Simulation summary

DFT-HSE06 predicts that rhombohedral lead fluosilicate [R-3m] has a calculated band gap of 7.69 eV.